DFT results

Crystal	Space group	System	Functional	Result
monoclinic tin fluoride (Sn3F8)	P21/c	In on the Sn site (6-fold site), on 1 of 12 sublattice sites	r²SCAN+rVV10	lattice parameter a 5.033 Å; b-axis lattice constant 5.279 Å; c-axis length 13.24 Å; avg. dopant–NN distance (6 neighbors) 2.086 Å; ΔV/V (per-atom volumes) -1.433 %
L12 PtFe3	Pm-3m	Co on the Fe site, on 1 of 24 sublattice sites	DFT (PBEsol)	lattice parameter a 3.671 Å; avg. dopant–NN distance (12 neighbors) 2.568 Å; ΔV/V (per-atom volumes) -0.175 %
monoclinic zirconium nickel tin antimonide (Zr10NiSnSb4)	C2	-	r2SCAN meta-GGA	lattice parameter a 12.46 Å; b-axis lattice constant 11.15 Å; c-axis length 5.550 Å
cubic Co-Re-Fe compound Co15ReFe16	Fm-3m	-	r2SCAN meta-GGA	lattice parameter a 11.40 Å
cubic Ti-Cu compound Ti3Cu	Pm-3m	Ta on the Ti site, on 1 of 24 sublattice sites	r2SCAN meta-GGA	lattice parameter a 3.966 Å; avg. dopant–NN distance (12 neighbors) 2.811 Å; ΔV/V (per-atom volumes) 0.218 %
cubic chromium copper selenide (CrCu3Se4)	P-43m	Fe on the Cr site, on 1 of 4 sublattice sites	r2SCAN meta-GGA	lattice parameter a 5.579 Å; avg. dopant–NN distance (4 neighbors) 2.386 Å; ΔV/V (per-atom volumes) -0.900 %
triclinic MoWS3Se	P-1	Re on the Mo site, on 1 of 4 sublattice sites	r²SCAN+D3(BJ)	lattice parameter a 3.192 Å; b-axis lattice constant 5.549 Å; c-axis length 12.97 Å; avg. dopant–NN distance (6 neighbors) 2.433 Å; ΔV/V (per-atom volumes) -0.240 %
6H-SiC	P63mc	Cr substituting for Si (site 3 of 3), 1 in 24	r2SCAN meta-GGA	lattice parameter a 3.085 Å; c-axis length 15.13 Å; avg. dopant–NN distance (4 neighbors) 1.948 Å; ΔV/V (per-atom volumes) 0.603 %
monoclinic Zn2STe	Cm	Bi on the Te site (site 2 of 3), on 1 of 9 sublattice sites	r2SCAN meta-GGA	lattice parameter a 7.027 Å; b-axis lattice constant 4.058 Å; c-axis length 20.32 Å; avg. dopant–NN distance (4 neighbors) 2.620 Å; ΔV/V (per-atom volumes) 0.207 %
moncheite (PtTe2)	-	Lu on the Pt site, on 1 of 9 sublattice sites	DFT (PBEsol)	lattice parameter a 4.037 Å; c-axis length 5.378 Å; avg. dopant–NN distance (6 neighbors) 2.882 Å; ΔV/V (per-atom volumes) 4.100 %
monoclinic Sn2Mg2GeO8	C2/m	-	r2SCAN meta-GGA	lattice parameter a 11.67 Å; b-axis lattice constant 3.095 Å; c-axis length 9.843 Å
hexagonal molybdenum ruthenium nitride (Mo3RuN4)	P-6m2	Mn on the Mo site (site 4 of 4), Mn doping level: 5.56%	DFT (PBEsol)	lattice parameter a 2.833 Å; c-axis length 22.36 Å; avg. dopant–NN distance (6 neighbors) 2.140 Å; ΔV/V (per-atom volumes) -0.536 %